Calculated properties

- F diffusion along the Σ7 (321)[-111] symmetric tilt grain boundary in bcc W: DFT-PBEsol (remark: the same calculation in r2SCAN missed its lab check) Em of interstitial F along [-111] 0.41 eV, Em of interstitial F along [1-45] 3.23 eV